Simulation summary

ordered In$_{0.5}$Ga$_{0.5}$Sb (Pmn2$_{1}$) by PBEsol -> E$_{form}$ -0.07 eV atom⁻¹
SbAs$_{7}$S$_{12}$ (Pm) by PBE+D3(BJ) -> E$_{form}$ -0.22 eV atom⁻¹
BiSbSeTe2 (Pm) by r2SCAN+D3(BJ) (remark: doubtful: it includes the strain energy of another functional's geometry) -> E$_{form}$ -0.23 eV atom⁻¹
Cu$_{6}$GaSn (P$\bar{6}$m2) by optB86b-vdW (remark: doubtful: it includes the strain energy of another functional's geometry) -> E$_{form}$ -0.04 eV atom⁻¹